Formula	System	Functional	Remark	Initial-state part of the Zr 3d5/2 shift (relative to Zr bonded to 4 Cl in gaseous ZrCl4) [eV]
Si(100)-(2×1) with one OH and one H coadsorbed on each dimer in a non-alternating arrangement along the row	Zr atom (bonded to 4 Cl, and to 2 O of the surface) of intact adsorbed ZrCl4, θ = 0.85 nm⁻²	r2SCAN ΔSCF on r2SCAN+rVV10 geometries	not checked against measurements; less sure for a transition metal in a compound	-1.06